Calculated properties

When NiSbF (Pmmn) is calculated with r2SCAN, the interband ε2 (3 eV) is 12 and the interband ε2 (5 eV) is 4.5.
We ran r²SCAN+U on AgNiF6 (R-3) and found that its field gradient Vzz (F) is 22.4 ×10²¹ V/m² and its field gradient's asymmetry (F) is 0.36.